Relaxed structures from a DFT study of these cases:
- a Si dangling bond (backed by two Si and one O) with added H near the interface of Hf0.5Zr0.5O2/SiO2 on Si(001)
- a Si dangling bond (backed by two Si and one O) near the interface of Hf0.5Zr0.5O2/SiO2 on Si(001)

They can include metastable forms and reference structures, such as a clean host or a free molecule. Learned potentials proposed many of the starting structures, and made any amorphous part.

A periodic cell (H5Hf17O130Si122Zr16, charge +1), relaxed in r2SCAN:
290
Lattice="10.8885 0 0 0 10.8885 0 1.0861 -0.355 38.0228" pbc="T T T"
O 2.872 2.752 0.16
O 8.333 8.132 0.214
Si 9.474 9.291 0.241
Si 4.051 3.879 0.267
Si 1.609 1.75 0.402
Si 2.027 7.071 0.357
Si 4.129 9.409 0.403
Si 7.537 1.82 0.543
Si 7.218 6.983 0.484
Si 9.21 3.6 0.582
Si 0.265 8.18 1.516
Si 2.848 0.072 1.598
Si 5.706 2.808 1.627
Si 8.501 0.04 1.7
Si 3.054 5.489 1.705
Si 5.653 8.213 1.733
Si 0.121 2.784 1.842
Si 8.334 5.4 1.784
Si 4.313 1.395 2.941
Si 1.586 4.181 3.047
Si 9.807 6.83 2.966
Si 1.551 9.552 2.985
Si 7.053 9.592 3.037
Si 6.95 4.121 3.147
Si 4.363 6.825 3.122
Si 9.801 1.314 3.177
Si 2.985 2.771 4.331
Si 5.646 0.043 4.375
Si 8.366 2.712 4.428
Si 0.248 5.539 4.403
Si 2.932 8.213 4.378
Si 8.424 8.183 4.357
Si 0.267 -0.033 4.479
Si 5.672 5.488 4.524
Si 1.685 1.37 5.726
Si 9.726 4.163 5.718
Si 6.985 1.387 5.78
Si 4.28 4.102 5.793
Si 1.589 6.874 5.779
Si 7.078 6.854 5.804
Si 9.762 9.503 5.791
Si 4.299 9.562 5.764
Si 0.463 2.977 6.912
Si 8.319 -0.048 7.086
Si 5.642 2.742 7.146
Si 2.957 5.517 7.122
Si 5.668 8.198 7.138
Si 2.966 0.031 7.175
Si 8.404 5.467 7.179
Si 0.216 8.165 7.171
H 10.474 2.068 7.883
Si 4.327 1.389 8.538
Si 7.002 4.091 8.505
Si 1.636 4.19 8.531
Si 4.317 6.83 8.514
Si 1.576 9.533 8.506
Si 7.014 9.532 8.538
Si 9.753 6.821 8.553
Si 9.486 1.13 8.717
Si 11.077 -0.082 9.919
Si 5.686 0.027 9.896
Si 8.288 2.729 9.936
Si 2.968 2.782 9.86
Si 5.655 5.448 9.885
Si 11.094 5.455 9.908
Si 2.952 8.185 9.876
Si 8.369 8.169 9.908
Si 1.558 1.395 11.108
Si 9.695 4.082 11.234
Si 1.587 6.824 11.246
Si 4.349 9.536 11.227
Si 4.321 4.108 11.304
Si 6.99 6.812 11.258
Si 9.694 9.5 11.338
Si 6.99 1.348 11.354
Si 2.964 0.086 12.433
Si 11.058 2.653 12.48
Si 2.966 5.517 12.633
Si 8.339 5.456 12.615
Si 11.115 8.153 12.638
Si 8.321 -0.044 12.743
Si 5.659 2.733 12.718
Si 5.678 8.183 12.663
Si 1.532 4.045 13.745
Si 1.667 9.61 13.784
Si 4.265 1.305 13.978
Si 9.778 1.318 13.971
Si 9.731 6.801 13.982
Si 7.011 4.12 14.08
Si 4.251 6.921 14.078
Si 6.995 9.477 14.197
Si 2.616 2.518 15.109
Si 10.944 5.176 15.121
Si 0.551 0.179 15.21
Si 8.726 2.959 15.241
Si 3.275 8.771 15.263
Si 5.09 10.398 15.287
Si 5.838 5.769 15.356
Si 8.238 7.845 15.502
O 1.547 1.4 15.639
O 9.855 4.068 15.71
O 7.053 6.767 15.795
H 0.859 5.808 16.188
O 3.055 3.336 16.435
O 8.177 2.181 16.562
O 11.199 10.24 16.601
H 5.369 -0.051 16.683
O 2.483 8.643 16.717
O 5.077 5.433 16.75
O 8.914 8.114 16.972
Si 1.284 9.357 17.583
O 6.482 3.6 17.876
Si 2.584 3.384 17.99
O 10.02 5.919 17.979
Si 7.847 2.743 18.053
O 1.059 3.983 18.082
Si 5.301 4.671 18.157
Si 9.781 7.507 18.223
O 11.224 8.238 18.255
O 9.221 3.487 18.53
O 2.666 1.896 18.585
O 3.821 4.211 18.666
Si 10.498 4.512 18.662
O 1.977 10.261 18.725
O 7.397 1.556 19.021
O 5.929 5.601 19.318
Si 2.07 0.764 19.562
O 8.989 7.742 19.639
O 11.454 1.27 19.92
O 6.638 10.108 20.003
O 10.745 4.793 20.221
Si 7.512 0.574 20.291
O 9.113 0.282 20.424
Si 6.383 5.236 20.836
O 2.943 0.598 20.902
Si 10.37 1.042 21.074
O 7.837 4.592 21.083
Si 9.207 8.029 21.231
Hf 5.995 8.84 21.352
O 5.303 4.183 21.472
O 6.373 6.712 21.526
O 10.409 8.979 21.526
O 7.088 1.227 21.693
O 3.275 5.772 21.704
Zr 9.735 4.496 21.843
O 10.024 2.435 21.899
O 4.143 8.258 21.927
O 9.349 6.636 22.105
O 7.876 8.629 22.055
O 2.874 3.155 22.197
Si 3.909 4.38 22.236
O 1.55 7.685 22.189
O 10.993 0.293 22.372
Si 3.023 7.194 22.415
O 5.387 10.314 22.615
Hf 3.167 1.058 22.818
Zr 0.682 9.237 23.139
O 11.317 4.814 23.172
O 2.568 9.986 23.309
Zr 7.6 6.674 23.375
Hf 6.588 0.875 23.587
O 4.91 1.974 23.622
O 1.596 1.826 23.758
O 3.852 4.61 23.894
O 6.473 5.043 23.85
Hf 10.436 1.56 23.982
O 8.417 1.994 24.036
O 8.871 4.893 23.961
O 3.346 7.212 24.088
O 5.881 7.642 24.087
Hf 1.858 3.837 24.21
Zr 4.429 9.219 24.169
O 11.484 7.843 24.717
Zr 10.443 6.033 24.788
O 8.742 7.483 24.842
O 10.628 10.647 24.793
O 6.255 10.166 24.927
Hf 5.043 5.949 25.024
O 3.719 0.342 25.102
Zr 7.524 3.638 25.063
O 10.997 3.094 25.295
O 1.407 5.483 25.509
O 6.59 1.694 25.592
Zr 4.549 2.231 25.793
O 2.704 3.027 25.95
O 5.596 4.048 25.967
Hf 2.155 7.328 26.063
O 3.713 8.774 26.087
O 6.718 6.285 26.358
O 3.778 6.055 26.565
O 8.629 9.757 26.59
O 9.793 6 26.667
Zr 6.825 -0.246 26.815
Hf 8.308 7.595 26.845
Hf 10.531 10.451 26.839
O 1.462 0.797 26.918
O 1.268 9.129 26.928
O 8.003 3.756 26.97
Zr 3.025 10.482 26.966
O 9.937 1.481 27.108
Hf 0.924 2.735 27.199
O 4.72 0.879 27.404
O 6.523 8.791 27.625
Zr 6.498 4.932 27.94
O 1.885 6.872 28.103
O 9.959 7.926 28.114
O 7.293 1.136 28.248
O 10.395 3.929 28.268
O 2.243 3.76 28.392
Hf 8.881 2.513 28.458
O 4.904 3.64 28.471
Zr 3.351 5.473 28.552
O 8.023 6.18 28.61
Hf 9.955 5.866 28.827
O 5.21 6.398 28.921
O 2.772 9.703 28.949
O 10.607 10.341 28.935
Zr 11.711 8.519 29.054
Zr 5.612 1.88 29.265
O 0.906 1.869 29.433
O 7.291 3.472 29.473
Hf 5.779 8.324 29.46
O 5.412 10.458 29.713
O 3.731 1.494 29.963
O 11.071 6.933 30.209
Hf 2.351 2.951 30.279
O 9.248 1.883 30.356
O 2.913 5.089 30.453
O 7.384 8.196 30.46
Hf 3.611 10.354 30.588
Zr 10.883 0.492 30.667
O 9.54 4.681 30.809
O 4.417 8.464 30.973
O 0.91 9.366 30.978
O 5.837 2.516 31.326
Zr 7.914 3.254 31.484
O 1.974 0.867 31.687
O 1.042 3.687 31.722
Si 10.573 4.512 32.029
Si 7.709 8.419 32.024
O 3.488 3.359 32.164
O 7.08 4.966 32.16
Hf 11.162 7.865 32.216
O 2.395 7.218 32.34
O 9.172 7.867 32.303
O 9.879 0.12 32.393
O 7.459 9.972 32.383
Zr 2.511 5.18 32.548
Si 4.83 2.6 32.603
O 7.79 1.721 32.739
O 11.219 5.818 32.715
O 3.224 9.843 32.777
O 6.503 7.617 32.861
Si 8.398 0.257 33.014
O 4.282 1.12 33.007
Hf 4.063 7.961 33.027
Si 2.766 0.481 33.075
O 9.763 3.601 33.147
O 4.735 5.957 33.051
Si 6.382 5.963 33.186
O 5.443 3.334 33.93
O 11.214 8.722 34.013
O 1.942 0.785 34.4
O 2.426 5.221 34.521
O 8.241 0.067 34.639
O 7.196 5.849 34.6
Si 9.989 3.448 34.798
O 3.416 7.644 34.901
O 11.513 2.892 35.154
O 8.801 2.518 35.346
O 9.27 7.479 35.338
O 3.491 2.563 35.428
O 9.647 4.919 35.371
Si 10.765 8.155 35.439
Si 1.963 1.968 35.514
Si 5.117 2.821 35.452
Si 2.447 6.486 35.525
Si 7.812 1.258 35.637
O 6.202 1.598 35.627
Si 8.499 6.07 35.55
O 11.833 7.011 35.853
O 5.445 3.839 36.694
O 10.804 9.257 36.675
O 1.875 1.289 36.992
O 2.892 5.912 36.99
O 8.167 0.797 37.143
O 7.883 6.008 37.061
H 5.871 9.632 37.224
H 10.803 3.683 37.29
O 4.133 7.919 37.957

A periodic cell (H5Hf17O130Si122Zr16, charge +1), relaxed in r2SCAN:
290
Lattice="10.8885 0 0 0 10.8885 0 1.0861 -0.355 38.0228" pbc="T T T"
O 2.856 2.746 0.164
O 8.336 8.111 0.22
Si 9.476 9.27 0.242
Si 4.043 3.864 0.273
Si 1.601 1.735 0.401
Si 2.03 7.05 0.354
Si 4.142 9.387 0.384
Si 7.518 1.795 0.547
Si 7.215 6.966 0.484
Si 9.199 3.563 0.577
Si 0.265 8.151 1.512
Si 2.869 0.061 1.573
Si 5.69 2.788 1.64
Si 8.499 0.022 1.696
Si 3.045 5.47 1.714
Si 5.651 8.197 1.734
Si 0.11 2.761 1.848
Si 8.322 5.363 1.767
Si 9.816 6.762 2.945
Si 1.585 9.525 2.947
Si 4.292 1.382 2.964
Si 7.051 9.585 3.032
Si 1.576 4.158 3.058
Si 4.362 6.808 3.121
Si 9.784 1.293 3.186
Si 6.945 4.101 3.152
Si 8.395 8.104 4.297
Si 0.341 -0.021 4.428
Si 5.637 0.026 4.384
Si 2.945 2.746 4.367
Si 8.368 2.715 4.448
Si 0.23 5.489 4.431
Si 2.933 8.194 4.379
Si 5.661 5.471 4.527
Si 9.97 9.284 5.566
Si 1.631 1.389 5.798
Si 6.918 1.442 5.776
Si 4.241 4.112 5.798
Si 9.742 4.109 5.778
Si 1.589 6.844 5.774
Si 7.068 6.837 5.812
Si 4.288 9.554 5.766
H 8.956 10.275 6.28
Si 0.227 2.753 7.13
Si 2.914 5.488 7.146
Si 5.659 8.198 7.134
Si 2.965 0.033 7.171
Si 5.6 2.786 7.166
Si 8.397 5.456 7.174
Si 0.25 8.131 7.209
Si 8.143 0.235 7.354
Si 4.307 1.402 8.547
Si 9.755 1.431 8.545
Si 1.565 4.135 8.51
Si 6.996 4.108 8.522
Si 4.296 6.825 8.51
Si 1.582 9.558 8.519
Si 9.732 6.813 8.56
Si 6.978 9.526 8.573
Si 11.06 -0.013 9.867
Si 5.669 0.055 9.918
Si 8.338 2.75 9.903
Si 2.95 2.805 9.865
Si 5.647 5.468 9.89
Si 11.098 5.46 9.911
Si 2.951 8.197 9.879
Si 8.376 8.189 9.919
Si 1.559 1.403 11.107
Si 9.684 4.117 11.242
Si 1.585 6.838 11.243
Si 4.337 9.551 11.239
Si 7.026 1.379 11.326
Si 4.316 4.123 11.302
Si 6.984 6.833 11.26
Si 9.705 9.555 11.307
Si 2.958 0.107 12.441
Si 11.055 2.674 12.471
Si 2.963 5.533 12.634
Si 8.334 5.484 12.621
Si 11.111 8.188 12.612
Si 8.326 -0.02 12.735
Si 5.675 2.75 12.696
Si 5.676 8.203 12.667
Si 1.529 4.06 13.743
Si 1.663 9.624 13.783
Si 4.277 1.329 13.967
Si 9.781 1.342 13.968
Si 9.733 6.837 13.971
Si 7.008 4.139 14.074
Si 4.249 6.938 14.079
Si 6.996 9.501 14.193
Si 2.623 2.537 15.102
Si 10.941 5.203 15.111
Si 0.553 0.199 15.207
Si 8.725 2.984 15.234
Si 3.273 8.789 15.26
Si 5.089 10.419 15.281
Si 5.839 5.786 15.353
Si 8.239 7.868 15.498
O 1.563 1.409 15.632
O 9.846 4.101 15.702
O 7.056 6.785 15.787
H 0.854 5.833 16.181
O 3.058 3.351 16.432
O 8.175 2.204 16.555
O 11.199 10.261 16.6
H 5.368 -0.031 16.678
O 2.481 8.659 16.714
O 5.085 5.448 16.752
O 8.911 8.131 16.972
Si 1.283 9.374 17.579
O 6.474 3.602 17.885
Si 7.846 2.754 18.049
Si 2.582 3.401 17.985
O 10.021 5.936 17.98
O 1.057 3.998 18.076
Si 5.3 4.682 18.157
Si 9.779 7.523 18.221
O 11.221 8.258 18.253
O 9.218 3.503 18.526
O 2.664 1.914 18.584
O 3.817 4.229 18.663
Si 10.497 4.527 18.657
O 1.978 10.275 18.721
O 7.41 1.558 19.013
O 5.929 5.61 19.319
Si 2.07 0.779 19.558
O 8.987 7.754 19.639
O 11.453 1.281 19.917
O 6.639 10.115 19.999
O 10.744 4.8 20.218
Si 7.514 0.58 20.287
O 9.114 0.285 20.43
Si 6.382 5.24 20.836
O 2.943 0.609 20.898
Si 10.372 1.048 21.073
O 7.836 4.596 21.084
Si 9.205 8.035 21.232
Hf 5.996 8.844 21.345
O 5.301 4.187 21.47
O 6.372 6.715 21.528
O 10.406 8.985 21.532
O 7.083 1.237 21.687
O 3.274 5.776 21.702
Zr 9.735 4.501 21.84
O 10.025 2.44 21.9
O 4.145 8.261 21.93
O 9.347 6.641 22.103
O 7.873 8.634 22.055
O 2.871 3.161 22.196
Si 3.907 4.384 22.234
O 1.55 7.691 22.187
O 11.001 0.299 22.369
Si 3.022 7.198 22.414
O 5.39 10.315 22.611
Hf 3.164 1.063 22.814
Zr 0.683 9.241 23.139
O 11.317 4.819 23.171
O 2.57 9.991 23.307
Zr 7.598 6.676 23.374
Hf 6.587 0.878 23.581
O 4.907 1.975 23.62
O 1.596 1.831 23.759
O 3.851 4.612 23.892
O 6.472 5.044 23.85
Hf 10.436 1.564 23.979
O 8.416 1.995 24.034
O 8.87 4.895 23.96
O 3.344 7.214 24.087
O 5.88 7.642 24.091
Hf 1.858 3.841 24.208
Zr 4.431 9.221 24.166
O 11.483 7.845 24.716
Zr 10.442 6.036 24.787
O 8.741 7.484 24.842
O 10.628 10.649 24.791
O 6.255 10.169 24.923
Hf 5.042 5.95 25.024
O 3.718 0.343 25.104
Zr 7.523 3.639 25.062
O 10.995 3.097 25.294
O 1.405 5.485 25.509
O 6.588 1.696 25.589
Zr 4.547 2.231 25.791
O 2.703 3.029 25.949
O 5.595 4.049 25.967
Hf 2.154 7.33 26.062
O 3.712 8.775 26.085
O 6.717 6.284 26.359
O 3.776 6.055 26.564
O 8.629 9.757 26.589
O 9.791 5.999 26.666
Zr 6.825 -0.246 26.811
Hf 8.307 7.594 26.844
Hf 10.531 10.452 26.836
O 1.461 0.798 26.917
O 1.267 9.129 26.927
O 8.002 3.754 26.97
Zr 3.025 10.483 26.964
O 9.935 1.482 27.107
Hf 0.922 2.735 27.195
O 4.719 0.88 27.404
O 6.521 8.792 27.623
Zr 6.496 4.93 27.939
O 1.884 6.872 28.102
O 9.956 7.924 28.115
O 7.292 1.135 28.246
O 10.393 3.927 28.268
O 2.24 3.758 28.39
Hf 8.88 2.512 28.457
O 4.901 3.64 28.472
Zr 3.349 5.472 28.549
O 8.021 6.177 28.611
Hf 9.953 5.864 28.826
O 5.207 6.397 28.921
O 2.77 9.701 28.949
O 10.606 10.34 28.932
Zr 11.709 8.517 29.052
Zr 5.61 1.878 29.263
O 0.902 1.867 29.434
O 7.289 3.468 29.473
Hf 5.777 8.323 29.457
O 5.41 10.457 29.713
O 3.729 1.492 29.961
O 11.069 6.93 30.209
Hf 2.348 2.949 30.277
O 9.244 1.879 30.356
O 2.909 5.087 30.451
O 7.382 8.192 30.458
Hf 3.609 10.352 30.588
Zr 10.88 0.489 30.666
O 9.538 4.676 30.811
O 4.416 8.461 30.973
O 0.906 9.363 30.978
O 5.835 2.512 31.327
Zr 7.911 3.249 31.483
O 1.972 0.863 31.686
O 1.04 3.683 31.722
Si 10.57 4.507 32.031
Si 7.706 8.416 32.022
O 3.486 3.356 32.161
O 7.076 4.961 32.158
Hf 11.158 7.861 32.214
O 2.392 7.214 32.339
O 9.168 7.865 32.303
O 9.877 0.116 32.393
O 7.455 9.969 32.38
Zr 2.507 5.177 32.544
Si 4.827 2.597 32.603
O 7.788 1.717 32.742
O 11.215 5.814 32.715
O 3.221 9.839 32.777
O 6.501 7.613 32.86
Si 8.395 0.253 33.013
O 4.278 1.117 33.008
O 4.732 5.954 33.047
Hf 4.06 7.957 33.025
Si 2.763 0.476 33.073
O 9.76 3.596 33.149
Si 6.379 5.959 33.182
O 5.438 3.33 33.932
O 11.214 8.713 34.014
O 1.938 0.779 34.399
O 2.426 5.212 34.517
O 8.237 0.058 34.638
O 7.192 5.843 34.597
Si 9.984 3.439 34.8
O 3.415 7.636 34.901
O 11.51 2.885 35.154
O 9.269 7.468 35.34
O 8.799 2.505 35.351
O 3.486 2.555 35.431
O 9.64 4.908 35.376
Si 10.765 8.142 35.439
Si 1.959 1.961 35.513
Si 5.112 2.813 35.453
Si 8.494 6.061 35.549
Si 2.448 6.475 35.522
Si 7.806 1.247 35.636
O 6.197 1.589 35.624
O 11.834 6.999 35.855
O 5.442 3.824 36.7
O 10.803 9.242 36.678
O 1.867 1.279 36.99
O 2.895 5.896 36.985
O 8.15 0.779 37.143
O 7.873 6.003 37.058
H 5.887 9.586 37.196
H 10.794 3.641 37.285
O 4.136 7.899 37.959

A periodic cell (H5Hf17O130Si122Zr16, net moment 1 μB), relaxed in r2SCAN:
290
Lattice="10.8885 0 0 0 10.8885 0 1.0861 -0.355 38.0228" pbc="T T T"
O 2.842 2.726 0.125
O 8.313 8.099 0.19
Si 4.024 3.849 0.278
Si 9.456 9.256 0.257
Si 1.579 1.728 0.398
Si 2.004 7.039 0.372
Si 4.1 9.379 0.402
Si 7.195 6.957 0.487
Si 7.5 1.78 0.56
Si 9.174 3.551 0.583
Si 0.238 8.134 1.533
Si 2.802 0.041 1.58
Si 5.665 2.77 1.642
Si 8.476 0.005 1.707
Si 3.024 5.454 1.72
Si 5.627 8.185 1.731
Si 0.097 2.758 1.844
Si 8.305 5.357 1.768
Si 4.233 1.369 2.941
Si 9.782 6.755 2.964
Si 1.522 9.527 2.988
Si 7.026 9.56 3.037
Si 6.925 4.093 3.147
Si 1.553 4.152 3.07
Si 4.339 6.799 3.126
Si 9.777 1.287 3.182
Si 5.585 0.015 4.338
Si 8.397 8.121 4.326
Si 2.922 2.733 4.372
Si 8.351 2.699 4.435
Si 0.209 5.484 4.439
Si 2.905 8.189 4.382
Si 5.648 5.459 4.528
Si 0.254 10.84 4.487
Si 6.917 1.363 5.712
Si 9.743 9.432 5.727
Si 1.606 1.369 5.796
Si 4.255 4.077 5.803
Si 9.729 4.088 5.783
Si 1.567 6.846 5.785
Si 7.059 6.827 5.804
Si 4.278 9.539 5.763
Si 8.113 10.628 6.843
Si 5.646 2.73 7.146
Si 0.278 2.792 7.137
Si 2.931 5.489 7.136
Si 5.648 8.174 7.139
Si 2.958 0.023 7.165
Si 8.4 5.455 7.171
Si 0.209 8.165 7.171
H 9.042 0.737 7.757
Si 4.323 1.388 8.535
Si 7.011 4.088 8.507
Si 1.601 4.156 8.512
Si 4.299 6.812 8.511
Si 9.753 6.816 8.549
Si 1.576 9.54 8.506
Si 6.99 9.508 8.527
Si 9.969 1.617 8.756
Si 5.713 0.049 9.882
Si 11.128 -0.015 9.913
Si 2.98 2.802 9.857
Si 8.358 2.787 9.94
Si 5.667 5.458 9.879
Si 11.116 5.47 9.906
Si 2.964 8.2 9.871
Si 8.389 8.193 9.895
Si 1.617 1.404 11.134
Si 1.601 6.847 11.243
Si 7.01 6.836 11.247
Si 4.376 9.558 11.217
Si 7.045 1.376 11.318
Si 4.342 4.119 11.299
Si 9.709 4.144 11.26
Si 9.718 9.554 11.3
Si 3.026 0.114 12.455
Si 11.081 2.679 12.463
Si 2.984 5.534 12.627
Si 8.364 5.517 12.632
Si 5.697 8.202 12.649
Si 11.133 8.2 12.615
Si 8.348 -0.016 12.73
Si 5.704 2.752 12.697
Si 1.551 4.063 13.742
Si 1.697 9.637 13.776
Si 4.323 1.336 13.993
Si 9.805 1.351 13.962
Si 9.761 6.857 13.988
Si 7.037 4.153 14.065
Si 4.271 6.943 14.069
Si 7.014 9.501 14.181
Si 2.647 2.54 15.1
Si 10.964 5.208 15.111
Si 0.58 0.208 15.195
Si 8.749 2.996 15.225
Si 5.864 5.795 15.343
Si 3.296 8.792 15.256
Si 5.119 10.414 15.293
Si 8.253 7.878 15.497
O 1.589 1.414 15.645
O 9.871 4.107 15.717
O 7.074 6.792 15.806
H 0.876 5.83 16.189
O 3.072 3.359 16.437
O 8.192 2.22 16.553
O 11.218 10.267 16.593
H 5.415 -0.068 16.697
O 5.106 5.447 16.745
O 2.5 8.659 16.718
O 8.914 8.149 16.984
Si 1.299 9.379 17.566
O 6.483 3.601 17.909
Si 7.861 2.76 18.044
Si 2.595 3.411 17.983
O 10.031 5.949 17.99
O 1.069 4.006 18.089
Si 5.31 4.689 18.149
Si 9.79 7.539 18.217
O 11.232 8.272 18.259
O 9.227 3.513 18.539
O 2.676 1.928 18.597
O 3.828 4.241 18.666
Si 10.507 4.537 18.653
O 1.989 10.281 18.718
O 7.437 1.557 19.01
O 5.934 5.62 19.319
Si 2.076 0.783 19.551
O 9 7.763 19.644
O 0.569 1.282 19.915
O 6.647 10.12 20.002
O 10.749 4.808 20.221
Si 7.523 0.586 20.285
O 9.119 0.282 20.45
Si 6.381 5.244 20.832
O 2.943 0.612 20.899
Si 10.382 1.051 21.075
O 7.835 4.603 21.094
Si 9.208 8.037 21.234
Hf 5.999 8.845 21.338
O 5.3 4.191 21.469
O 6.368 6.717 21.532
O 10.401 8.992 21.553
O 7.082 1.244 21.684
O 3.272 5.782 21.703
Zr 9.739 4.505 21.833
O 10.031 2.442 21.904
O 4.147 8.265 21.935
O 9.351 6.644 22.109
O 7.871 8.631 22.056
O 2.868 3.165 22.196
Si 3.906 4.388 22.231
O 1.552 7.697 22.19
O 11.021 0.307 22.37
Si 3.023 7.203 22.415
O 5.398 10.313 22.609
Hf 3.162 1.067 22.81
Zr 0.687 9.247 23.146
O 11.316 4.821 23.174
O 2.576 9.995 23.311
Zr 7.597 6.674 23.371
Hf 6.588 0.881 23.576
O 4.906 1.974 23.617
O 1.601 1.836 23.765
O 3.851 4.615 23.891
O 6.471 5.043 23.851
Hf 10.438 1.569 23.978
O 8.418 1.995 24.034
O 8.87 4.897 23.963
O 3.345 7.216 24.089
O 5.881 7.642 24.096
Hf 1.859 3.845 24.211
Zr 4.435 9.223 24.166
O 11.483 7.849 24.72
Zr 10.44 6.04 24.786
O 8.738 7.484 24.843
O 10.627 10.653 24.79
O 6.258 10.171 24.922
Hf 5.042 5.951 25.025
O 3.721 0.345 25.11
Zr 7.523 3.64 25.062
O 10.995 3.098 25.296
O 1.404 5.488 25.51
O 6.588 1.698 25.586
Zr 4.547 2.229 25.792
O 2.704 3.032 25.951
O 5.595 4.049 25.967
Hf 2.155 7.331 26.065
O 3.713 8.777 26.087
O 6.715 6.285 26.36
O 3.776 6.056 26.564
O 8.629 9.757 26.589
O 9.791 6.003 26.666
Zr 6.825 -0.244 26.81
Hf 8.305 7.594 26.845
Hf 10.531 10.453 26.838
O 1.461 0.798 26.914
O 1.267 9.131 26.93
O 8.001 3.756 26.969
Zr 3.025 10.483 26.969
O 9.934 1.482 27.108
Hf 0.922 2.735 27.199
O 4.721 0.881 27.405
O 6.517 8.796 27.623
Zr 6.495 4.93 27.94
O 1.888 6.876 28.104
O 9.954 7.926 28.116
O 7.291 1.137 28.245
O 10.392 3.93 28.265
O 2.238 3.76 28.39
Hf 8.88 2.514 28.46
O 4.9 3.642 28.47
Zr 3.349 5.472 28.554
O 8.02 6.179 28.609
Hf 9.951 5.865 28.83
O 5.207 6.398 28.919
O 10.603 10.341 28.931
O 2.768 9.707 28.955
Zr 11.706 8.518 29.058
Zr 5.609 1.88 29.266
O 0.898 1.868 29.427
O 7.287 3.47 29.471
Hf 5.77 8.326 29.459
O 5.412 10.464 29.717
O 3.724 1.496 29.954
O 11.07 6.927 30.205
Hf 2.342 2.95 30.278
O 9.245 1.882 30.354
O 2.907 5.084 30.45
O 7.374 8.189 30.455
Hf 3.611 10.358 30.594
Zr 10.876 0.49 30.668
O 9.533 4.682 30.803
O 4.41 8.465 30.971
O 0.891 9.362 30.98
O 5.825 2.52 31.323
Zr 7.905 3.253 31.488
O 1.966 0.862 31.677
O 1.029 3.683 31.717
Si 10.56 4.508 32.028
Si 7.699 8.411 32.021
O 7.065 4.965 32.148
O 3.474 3.353 32.16
Hf 11.152 7.862 32.228
O 2.384 7.213 32.337
O 9.161 7.856 32.292
O 9.868 0.117 32.387
O 7.452 9.964 32.373
Si 4.818 2.597 32.603
Zr 2.5 5.175 32.553
O 7.775 1.71 32.723
O 11.208 5.813 32.713
O 3.207 9.837 32.772
O 6.492 7.611 32.856
Si 8.385 0.25 33.012
O 4.271 1.108 32.984
O 4.722 5.953 33.041
Hf 4.048 7.955 33.035
Si 2.752 0.476 33.07
O 9.741 3.597 33.136
Si 6.369 5.957 33.182
O 5.428 3.327 33.929
O 11.192 8.719 34.016
O 1.922 0.778 34.387
O 2.423 5.212 34.515
O 8.223 0.058 34.631
O 7.18 5.838 34.591
Si 9.968 3.437 34.796
O 3.402 7.629 34.898
O 11.496 2.885 35.128
O 8.779 2.502 35.328
O 9.251 7.466 35.324
O 3.471 2.551 35.403
O 9.627 4.909 35.359
Si 10.745 8.143 35.447
Si 1.943 1.96 35.509
Si 5.098 2.81 35.457
Si 2.433 6.47 35.533
Si 7.791 1.243 35.641
O 6.181 1.582 35.609
Si 8.479 6.06 35.553
O 11.814 6.989 35.827
O 5.425 3.82 36.697
O 10.793 9.232 36.684
O 1.845 1.278 36.977
O 2.865 5.89 36.991
O 8.142 0.778 37.138
O 7.857 5.993 37.052
H 5.838 9.593 37.215
H 10.748 3.612 37.275
O 4.111 7.881 37.951
